First-principles data

GGA-PBEsol gives NbRuFeIn intermetallic (F-43m) a volume of 15 Å³/atom.